Calculated properties

DFT-r2SCAN gives a nearest-neighbor H_i–H_i pair in polar orthorhombic hafnium oxide (space group Pca21) (ground-state configuration in each charge state) (remark: the pair may not be bound; not checked against measurements) a relaxation volume in charge state +2 with the Fermi level at the valence band maximum of 3.8 Å3, a defect relaxation volume in charge state +2 at E_F = E_CBM of 7.3 Å3, a dE_f/dε_∥ ((001) biaxial strain, tension positive, charge state +2, E_F = E_VBM) of -65 meV/% and a rate of change of formation energy with axial tensile strain, stress applied along [100] only, charge +2, electron chemical potential at the valence band maximum of -66 meV/%.
CCSD(T)//ωB97X-D3(BJ) predicts that the gas-phase ion-pair formation e⁻ + SiH3(Me-amd) → SiH2(Me-amd)⁺ + H⁻ + e⁻ (Me-amd: N,N'-dimethylacetamidinato) (remark: not checked against measurements) has a 0 K thermochemical limit for the reaction of 7.56 eV.